We ran r²SCAN+rVV10 on BiZr in P4/nmm, #129 and found that its interband part of Im ε(ω) at a photon energy of 3 eV is 15 and its interband part of Im ε(ω) at a photon energy of 5 eV is 13.

When BaIn2Sn2 in I4/mmm, #139 is calculated with DFT (r2SCAN), the interband part of Im ε(ω) at a photon energy of 3 eV is 15 and the interband part of Im ε(ω) at a photon energy of 5 eV is 4.3.